Computed values

| Compound | Symmetry | Theory | DOS within ~0.4 eV of E_F [states/eV per atom] |
|---|---|---|---|
| La2 Mg1 O1 Y1 | P4/mmm, #123 | HSE06 | 0.689 |